DFT results

TbFe2B2 in I4/mmm / r2SCAN meta-GGA / DOS at the Fermi level 0.42 per eV per atom
BaAg4Al6 in P-6m2 / r2SCAN meta-GGA / DOS at the Fermi level 0.25 per eV per atom
Zn3In4 in P6/mmm / r2SCAN meta-GGA / DOS at the Fermi level 0.34 per eV per atom
MgRh2PdC in P4/mmm / r2SCAN meta-GGA / DOS at the Fermi level 0.16 per eV per atom